Computed values

Calculations on K3TlF4 (potassium thallium fluoride) [I4/mmm] with DD-r²SCANH with spin-orbit coupling yield a calculated band gap of 6.90 eV.